Calculated properties

Task: estimate the r2SCAN result for indium nitride (In3N) (space group R3m).
Answer: net spin moment 0.0 μB per atom

Q: What does r2SCAN give for HgZnF4 (space group Cmc21)?
A: The mass per unit volume is 7.08 g/cm3 and the E_coh is 2.89 eV atom⁻¹.

Task: estimate the r2SCAN result for calcium tin oxide (Ca2SnO4) (space group Cmmm) (ISPIN = 1).
Answer: mass per unit volume 4.15 g/cm3 and E_coh 5.34 eV atom⁻¹

Q: What does r2SCAN give for OsTe2 (space group Pa-3)?
A: The mass per unit volume is 11.07 g/cm3, the formation energy ΔE_cp relative to the most competing phases is 15 meV per atom, the E_coh is 4.35 eV atom⁻¹ and the density of states at the Fermi energy is 0.02 per eV per atom.